Simulation summary

HSE06 predicts that ErAgSi (space group P-62m) (remark: 4f levels left out) has a theoretical Eg of 0.0 eV.
r2SCAN gives Na3Ir(NO2)6 (space group R-3m) a ⟨q_Bader⟩(Na) of 0.91 e, a ⟨q_Bader⟩(Ir) of 1.34 e, a ⟨q_Bader⟩(N) of 0.47 e and a ⟨q_Bader⟩(O) of -0.57 e.
r2SCAN gives orthorhombic SrNi2P4 (space group Fddd) a Sr 4d PDOS at EF (states/eV/Sr atom) of 0.14, a Ni 3d PDOS at EF (states/eV/Ni atom) of 0.53 and a P 3p PDOS at EF (states/eV/P atom) of 0.23.
r2SCAN predicts that FeBe5 (space group F-43m) has a magnetic moment of 0.0 Bohr magnetons per atom.